[r2SCAN] amorphous oxide with a metal composition of In:Ga:Zn = 1:1:4, O atom (bonded to 1 In and 3 Zn at 1.89 to 2.23 Å), quenched structure 6, no defects (remark: such values missed their lab check; a learned potential made the glass): electric quadrupole coupling constant C_Q of the O-17 nucleus = -2.22 MHz, asymmetry η_Q of the quadrupole coupling tensor = 0.78